Simulation summary

gas-phase dissociation SiHMe(OEt)2⁺ → SiH(OEt)2 + CH3⁺ by ωB97M-V//ωB97X-D3(BJ) (remark: not checked against measurements) -> 0 K dissociation energy 4.45 eV
SiH⁺ + Cl dissociation pathway of isolated SiHCl⁺ by ωB97M-V//ωB97X-D3(BJ) (remark: not checked against measurements) -> 0 K dissociation energy 3.11 eV
gas-phase dissociation InH2(iPr)⁻ → InH2 + iPr⁻ by ωB97M-V//ωB97X-D3(BJ) (remark: not checked against measurements) -> 0 K dissociation energy 3.09 eV
gas-phase unimolecular decomposition of the CF3CH2CH3 cation to CF3CH2CH2 + H⁺, parent molecule: 1,1,1-trifluoropropane by ωB97M-V//ωB97X-D3(BJ) (remark: not checked against measurements) -> 0 K dissociation energy 6.30 eV
the gas-phase dissociation CH2FCF3⁺ → CF3 + CH2F⁺, parent molecule: 1,1,1,2-tetrafluoroethane by ωB97M-V//ωB97X-D3(BJ) (remark: not checked against measurements) -> 0 K dissociation energy 1.23 eV
the gas-phase dissociation SiH2(NCO)⁺ → SiH(NCO) + H⁺ by ωB97M-V//ωB97X-D3(BJ) (remark: not checked against measurements) -> 0 K dissociation energy 8.41 eV
YCl2⁺ + F dissociation pathway of isolated YFCl2⁺ by ωB97M-V//ωB97X-D3(BJ) (remark: not checked against measurements) -> 0 K dissociation energy 2.88 eV
gas-phase unimolecular decomposition of the W(CO)5 cation to the W(CO)4 cation and neutral CO by ωB97M-V//ωB97X-D3(BJ) (remark: not checked against measurements; far from the other functionals) -> 0 K dissociation energy 1.76 eV